Simulation summary

[hybrid DFT (HSE06)] m-ZrO₂, Y-for-Zr substitution (Y_Zr), net magnetization 2 μB (q = +1), 1 μB (q = 0), metastable geometry for q = 0 (remark: the same atoms are lower as another defect; the host itself traps this carrier about as well): (+/0) CTL above the VBM = 0.44 eV, (+/0) CTL below the CBM = 4.85 eV
[RPBE//r2SCAN+rVV10] hydroxylated monoclinic HfO₂(-111), with 2.3 terminal OH and 2.3 bridging OH per nm², reaction O-H* + SiH3Cl → O-SiH3* + HCl (first ligand exchange), simulation cell of area 1.31 nm² (remark: not checked against measurements): energy change on reactant adsorption (adsorbed minus separated) = -0.07 eV, reaction energy from separated reactants to separated products at the most favorable site found = 0.44 eV
[DFT (r2SCAN)] amorphous indium gallium oxide with an atomic In:Ga ratio of 1:5, Ga atom (bonded to 5 O at 1.87 to 2.13 Å), non-defective cell, melt-quench realization 3 (remark: such values missed their lab check; a learned potential made the glass): C_Q(⁷¹Ga) = -17.6 MHz, EFG tensor asymmetry = 0.74
[DFT (r2SCAN)] polar orthorhombic (Pca21) HfO2 with Sr on 6.25% of the cation sites and W on 6.25% of the cation sites, stress-free, one quasi-random Hf28Sr2W2O64 cell, single domain, axis 1 the long one and 3 along the polarization as counted from fluorite (remark: not checked against measurements): C44 = 86 GPa, C55 = 76 GPa, C66 = 115 GPa
[RPBE on r2SCAN geometries] substitutional In on the Ni site in amorphous Ni₆₀Nb₄₀, averaged over sites (remark: not checked against measurements; a learned potential made the glass; only 1 site gave a value; sites were chosen for an easy hop of the host's atom): binding energy of the solute–V_Ni pair at neighbouring sites (positive = bound) = 0.22 eV, activation barrier for a jump into an adjacent vacant Ni site = 0.01 eV
[HISS] 4H-SiC in P6₃mc, As-for-Si substitution paired with a Cl-for-C substitution (As_Si–Cl_C), on the C h site and the Si h site, net spin polarization 0 μB in the 0 charge state and 1 μB in the -1 charge state (remark: depends on the cell's size; this method missed its lab check): (0/-) CTL above the VBM = 3.49 eV, (0/-) CTL below the CBM = 0.19 eV
[PBE0-D3(BJ)/SMD//B3LYP-D4] reaction of H₃O⁺(aq) with the SiCN model cluster SiF₃-N(CH₃)SiH₃ that hydrolyzes the Si–N bond, associative attack at 1 molar etchant, with 3 more water molecules included explicitly (remark: this method missed its lab check; the change with temperature is unreliable; ωB97M-V's Si-N barriers are far below those from measured etch rates): log₁₀(k_TST/s⁻¹) per bond (80 °C, [etchant] = 1 M) = 2.3, log₁₀(k_TST/s⁻¹) per bond (160 °C, [etchant] = 1 M) = 2.3
[rev-vdW-DF2] the reaction H2* → 2 H* on Ir(211) precovered with 2.2 hfac per nm², 1.82 nm² cell, hfac: hexafluoroacetylacetonate (remark: the saddle is mainly another motion than the bond's breaking): H···H distance in the TS, breaking bond = 0.77 Å, absolute value of the transition-state imaginary frequency, frozen slab = 226 1/cm, net adsorbate charge at the transition state from Bader analysis = 0.02 e, E_ZPE(TS) − E_ZPE(IS) = -0.03 eV